Simulation summary

Calculations on F at the Σ7 symmetric tilt grain boundary with [0001] tilt axis and (21-30) boundary plane in hcp Ru (solute on the roomiest Ru site, 0.61 nm² of boundary per solute atom) with r2SCAN meta-GGA (remark: this method missed its lab check) yield an energy change on moving the solute from a substitutional site in bulk Ru to the segregation site of -1.58 eV.
Calculations on Mo_i in zinc-blende GaAs [F-43m, No. 216] with G₀W₀@r2SCAN + r2SCAN relaxation energies (remark: a lower state may be missing; spin-orbit coupling matters here, and is left out; less sure for a partly filled d or f shell; not converged with the cell's size; not checked against measurements) yield a (+1/0) CTL above the VBM of 0.82 eV.
Calculations on Sc5Cl8 [C2/m, No. 12] with r2SCAN+rVV10//rev-vdW-DF2 (remark: not checked against measurements; has imaginary modes; open d shells are described poorly without a U; counts from a magnetic state of an element, which rev-vdW-DF2 finds nonmagnetic) yield a heat of formation of -2.13 eV per atom.
With transition-state theory on optB88-vdW//r2SCAN+rVV10, we obtain for the reaction O-H* + Mo(NtBu)2(NMe2)2 → O-Mo(NtBu)2(NMe2)* + HNMe2 (Mo(NtBu)2(NMe2)2 = bis(tert-butylimido)bis(dimethylamido)molybdenum) at a full inhibitor layer of bis(dimethylamino)dimethylsilane (bound by SiMe2(NMe2)2 + H* → SiC4H12N* + C2H7N; 1.8 per nm²) on non-crystalline Al2O3 with 7.2 surface OH groups per square nanometer (10 Pa gas pressure, 1.11 nm² cell) (remark: not checked against measurements; an unconfirmed saddle; crowded by its periodic images; one patch of a glass that a learned potential made; the separated products may be too high; the slab has a lower form; with estimated vibrations) a log10 of the site-normalised net rate (s⁻¹) at 150 °C, parallel reactions not considered of -9.8, a log10 of the site-normalised net rate (s⁻¹) at 250 °C, parallel reactions not considered of -9.2 and a log10 of the site-normalised net rate (s⁻¹) at 350 °C, parallel reactions not considered of -8.7.
Calculations on the gas-phase ion-pair formation e⁻ + HfCp(NMe2)2 → HfCp(NMe2)⁺ (rearranged) + NMe2⁻ + e⁻ with r2SCAN-D4//ωB97X-D3(BJ) (remark: not checked against measurements) yield a reaction threshold energy from thermochemistry at 0 K of 8.84 eV.
With r2SCAN meta-GGA, we obtain for polar orthorhombic (Pca21) Hf0.5Zr0.5O2 with Gd on 6.25% of the cation sites and compensating vacancies on 1.56% of the O sites (film constrained in plane to the (001) net of the polar phase, biaxially strained by -3%, own lowest-energy orientation, alloy modeled by one Hf15Zr15Gd2O63 SQS) (remark: not checked against measurements) a minimum pseudocubic lattice parameter of 4.918 Å, a pseudocubic lattice parameter bpc, with apc ≤ bpc ≤ cpc of 5.126 Å and a longest pseudocubic lattice constant of 5.344 Å.
Calculations on splitting of adsorbed cyclo[CH(SiH)CHCHCHCH] into adsorbed Cp and adsorbed SiH on the Si-terminated (110) facet of Mo3Si with r2SCAN+rVV10//rev-vdW-DF2 (remark: the same calculation in rev-vdW-DF2 missed its lab check) yield a forward activation barrier from the adsorbed reactant of 0.62 eV.
Calculations on Sr_Hf-H_i in monoclinic HfO2 (total magnetic moment 1 μB for q = 0 and 0 μB for q = -1) with HSE06 hybrid DFT (remark: one charge is never the lowest (negative U)) yield a (0/−1) CTL above the VBM of 0.94 eV and a (0/−1) CTL below the CBM of 4.78 eV.
Calculations on perovskite BaTiO3 with 1 Ba for Ti and 1 O vacancy in 8 formula units (lowest arrangement found, stress-free) with DFT (PBEsol) (remark: not checked against measurements) yield an energy relative to 0.875 perovskite BaTiO3 + 0.25 rock-salt BaO of 225.8 meV per formula unit.
Calculations on w-AlN:Lu with Lu at 8.33% of cation sites ((0001) film, biaxial strain ε = 0%, one Al44Lu4N48 quasirandom cell, lowest-lying unconstrained +P to −P path found, 48 f.u.) with r2SCAN+rVV10 (remark: not checked against measurements) yield a polarisation switching barrier of 78.4 meV per formula unit.
With r2SCAN ΔSCF on r2SCAN+rVV10 geometries, we obtain for an F atom (in CF; bonded to C) of reacted CF2 (split into CF (on Ga and O) and F (on Ga and Zn)) on bare amorphous InGaZnO4 (coverage 0.86 per nm²) (remark: its lab check passed, but had no case like this; one small patch, and a learned potential made the glass; other products may be lower; less sure, as electrons probably drifted into a level that the hole pulls down) a binding energy Eb of the fluorine 1s level with respect to the vacuum level of the surface without adsorbates (calibrated to one measured line) of 694.05 eV.
Calculations on a Ga atom (bonded to 5 O; to 4 O without the defect; 2.43 Å from the defect) at interstitial H (charge -1; as a hydroxyl; nearest metals Ga at 2.4 Å, In at 2.5 Å, Ga at 3.0 Å, In at 3.3 Å and Ga at 3.3 Å) in a-In–Ga–Zn–O with cation ratio In:Ga:Zn = 1:2:1 with LAK on r2SCAN geometries (remark: such values missed their lab check; a learned potential made the glass; metals trap two of the electrons, and in HSE06 such forms are almost never as stable as charge +1; includes a lasting rearrangement of the glass) yield a nuclear quadrupole coupling constant C_Q of ⁷¹Ga of -9.3 MHz.
Calculations on a Si vacancy near the interface of HfO2 on Si(001) (8.5 Å into the Si from interface 1, the upper (001) face of Si against HfO2, at a site bonded to 4 Si) with HSE06 hybrid DFT (remark: one site in one model; the defect moves or rebonds away from this site; this method missed its lab check) yield an A_iso(29Si) of the atom with the highest spin population, q = -1 of -274.4 MHz.
Calculations on the gas-phase electron-impact dissociative ionization IrO2Cl2 + e⁻ → Cl⁺ + IrO2Cl + 2e⁻ with B2GP-PLYP-D3(BJ)//ωB97X-D3(BJ) (remark: not checked against measurements; spin-contaminated) yield a reaction threshold energy from thermochemistry at 0 K of 13.79 eV.
Calculations on a 3-layer stack of MoSi2N4 in AbBcBbA BaAcAaB AbBcBbA stacking (stacking written from the bottom layer up, anion sites capitalized) with rev-vdW-DF2 with spin-orbit coupling (remark: not checked against measurements) yield a mean electrostatic potential at the atomic positions in layer 2 referenced to that in layer 1 (bottom layer counted first) of 5.3 mV and a mean electrostatic potential at the atomic positions in layer 3 referenced to that in layer 2 (bottom layer counted first) of -5.3 mV.
Calculations on B_O in cubic In2O3 (Δμi = 0 for all elements, relative to the elemental phases) with HSE06 hybrid DFT (remark: an unsure finite-size correction; not checked against measurements) yield a defect formation energy at mid-gap of -1.76 eV, an energetically most favorable charge state, Fermi level halfway between VBM and CBM of 5 e and a defect formation energy at the valence band maximum (q = +5) of -8.27 eV.
Calculations on Ta2PdSe6 [C2/m, No. 12] (r²SCAN geometry, b < c < a setting) with r2SCAN + SOC + Boltzmann transport with a constant mean free path (remark: not checked against measurements; without dispersion, so weakly bound layers or chains may lie too far apart) yield a transverse Lorentz-force magnetoresistance Δρ/ρ (mean over three axes, B × MFP = 100 T nm) of 3.0 %, a transverse Lorentz-force magnetoresistance Δρ/ρ (mean over three axes, B × MFP = 1000 T nm) of 71 %, an orbital LMR at B × MFP = 100 T nm (mean of three axes) of 3.5 % and an orbital LMR at B × MFP = 1000 T nm (mean of three axes) of 73 %.
Calculations on atomic fluorine incorporated interstitially just below the Si-terminated (111) facet of CoSi2 (F adlayer at 4.0 at./nm² (2 at./cell), most weakly held atom buried at its energetically preferred site 2.58–5.16 Å down, rest of the layer still on the surface) with rev-vdW-DF2 (remark: a whole plane shifted sideways, so it may depend on the slab's size) yield a height h of F above the top atoms of the bare surface of -3.42 Å, a d_min(F–Si) of 1.82 Å, a d_min(F–Co) of 1.96 Å, a distance between F and its nearest F neighbour in the adsorbed layer of 6.45 Å and a Bader charge of the fluorine atom of -0.95 e.
Calculations on an O atom (bonded to 2 Ga and 2 Zn at 1.83 to 2.43 Å) in a-In–Ga–Zn–O with cation ratio In:Ga:Zn = 1:3:6 (quenched structure 4, no defects) with LAK on r2SCAN geometries (remark: such values missed their lab check; a learned potential made the glass) yield an electric quadrupole coupling constant C_Q of the O-17 nucleus of 3.54 MHz.
Calculations on a 3-atom Mn cluster on single-layer hexagonal BN (most stable cluster geometry obtained, surface reaction not included) with DFT (PBEsol) (remark: the same calculation in r2SCAN+rVV10 missed its lab check) yield a −E_form per atom of the adsorbed cluster, relative to isolated adatoms (positive = stable) of 1.04 eV, an adatom detachment energy (one atom, final state an isolated adatom) of 1.59 eV and a mean adsorption energy per atom relative to free atoms (positive = exothermic) of 1.12 eV.
With ωB97M-V without VV10//ωB97X-D3(BJ), we obtain for gaseous GeI (name: iodogermylidyne radical) (remark: not checked against measurements) an orientationally averaged static electronic polarizability of 10.9 Å³.
Calculations on the reaction HI(g) → I(surface) + 1/2 H2(g) on I-covered Al(110) at a coverage of 2.2 I atoms/nm², starting from the clean surface (surface unit cell of 0.90 nm²) with rev-vdW-DF2//r2SCAN+rVV10 (remark: r2SCAN+rVV10 missed its lab check) yield a mean ΔE_rxn from zero up to this coverage of -1.60 eV.
With CCSD(T)//ωB97X-D3(BJ), we obtain for the gas-phase dissociative ionization e⁻ + AlH(OSiMe3) → AlH⁺ + OSiMe3 + 2 e⁻ (remark: not checked against measurements) a reaction threshold energy from thermochemistry at 0 K of 12.62 eV.
Calculations on Co/Si-terminated CoSi(100) with one Co atom 0.9 Å below the surface replaced by Sb (off-site relaxation of Sb) with rev-vdW-DF2 (remark: this method missed its lab check on pure metals; reference state: metastable, as a structure with a displaced host atom lies over 1 eV lower) yield a solute segregation energy (zero at the corresponding site 4.3 Å deep, negative where this site is more stable) of -5.27 eV.